With PET-OMAD-S (machine-learned potential), we obtain for the (110) facet of PbClBr [Pnma] (7.8 Å film) a surface energy of 0.2 J m⁻².
With r²SCAN, we obtain for the (11-20) surface of RuO3 [P6322] (9.4 Å film) a surface energy of 0.7 J m⁻².
With MS-PBEl, we obtain for the (100) surface of BeZn4Se3Te2 [Imm2] (8.1 Å film) (remark: doubtful: it includes the strain energy of another functional's geometry) a surface energy of 0.2 J m⁻².
With HSE06, we obtain for the (101) facet of RbCaCl3 [P4/mbm] (4.4 Å film) a surface energy of 0.2 J m⁻².
Calculations on the (110) facet of Hf5RuRh4 [P4/mmm] (4.6 Å film) with r²SCAN yield a surface energy of 1.7 J m⁻².
Calculations on the (11-20) facet of V2Fe [P-3m1] (8.1 Å film) with r²SCAN yield a surface energy of 3.1 J m⁻².
Calculations on the (100) facet of Cs2SnBr4I2 [I4/mmm] (15.9 Å film) with PET-OMat-S+D3(BJ) (machine-learned potential) yield a surface energy of 0.2 J m⁻².
Calculations on the (11-20) facet of RbScTe2 [R-3m] (10.6 Å film) with HSE06 yield a surface energy of 0.4 J m⁻².
With non-SCC DFTB (tight binding), we obtain for the (001) surface of SiO2 [P21/c] (4.1 Å film) a surface energy of 0.7 J m⁻². Experiment gives SiO2 (amorphous) a mean surface energy of 0.26 J/m² (296 K, total surface energy, anhydrous, heat of solution).
With LDA, we obtain for the (001) facet of TaRh2 [I4_1/amd] (6.0 Å film) (remark: doubtful: it includes the strain energy of another functional's geometry) a surface energy of 3.1 J m⁻².
With PET-OMat-S (machine-learned potential), we obtain for the (11-20) facet of Co3NiCu2 [P-6m2] (3.7 Å film) a surface energy of 2.2 J m⁻².
With PBEsol, we obtain for the (10-11) surface of CoAs2O6 [P-31m] (12.1 Å film) (remark: not the ground state) a surface energy of 0.9 J m⁻².
With PET-OMAD-S (machine-learned potential), we obtain for the (100) facet of Au5Ag2Cu [I4/mmm] (4.0 Å film) a surface energy of 1.3 J m⁻².
Calculations on the (0001) facet of Al4HfZr2C6 [R-3m] (16.3 Å film) with PET-OMAD-S (machine-learned potential) yield a surface energy of 1.2 J m⁻².
With r2SCAN+D4, we obtain for the (11-20) facet of In3GaPAs3 [P3m1] (8.4 Å film) a surface energy of 0.6 J m⁻².
With BLYP, we obtain for the (0001) facet of In [P6_3/m] (9.8 Å film) (remark: doubtful: it includes the strain energy of another functional's geometry) a surface energy of 0.0 J m⁻². Experimentally, In (phase not stated) has a mean surface energy of 0.674 J/m² (high temperature, printed temperature unit doubtful).
Calculations on the (100) facet of GaAl2AsSb2 [I-4m2] (6.4 Å film) with HISS (remark: doubtful: it includes the strain energy of another functional's geometry) yield a surface energy of 0.7 J m⁻².
Calculations on the (100) facet of CaRuCuSi2 [I-4m2] (6.0 Å film) with LDA (remark: doubtful: it includes the strain energy of another functional's geometry) yield a surface energy of 1.6 J m⁻².
With r²SCAN, we obtain for the (110) surface of TiCoNiGa [F-43m] (6.1 Å film) (remark: doubtful: it includes the strain energy of another functional's geometry) a surface energy of 2.1 J m⁻².
Calculations on the (110) facet of HgZnSSe [P222_1] (16.3 Å film) with PBEsol yield a surface energy of 0.3 J m⁻².
Calculations on the (010) facet of Ti4TaMn [C2/m] (4.4 Å film) with PET-OMat-S (machine-learned potential) yield a surface energy of 1.8 J m⁻².
With HSE06, we obtain for the (100) facet of CaNi2Ga2 [P4/nmm] (6.2 Å film) (remark: doubtful: it includes the strain energy of another functional's geometry) a surface energy of 1.1 J m⁻².
With HSE06, we obtain for the (100) facet of KNa2VO4 [I-42m] (14.3 Å film) a surface energy of 0.5 J m⁻².
With r²SCAN, we obtain for the (110) surface of Fr2NbBr6 [Fm-3m] (3.8 Å film) a surface energy of 0.1 J m⁻².